Pb4SnTe5 [I4/mmm, tetragonal], (100)-oriented surface, 6.8 Å thin film by GGA-PBEsol (remark: doubtful) -> WF 4.21 eV
BaSr5TiO8 [Immm, orthorhombic], far configuration by MACE-MPA-0 (machine-learned potential) -> E(pair) − E(isolated defects) -0.040 eV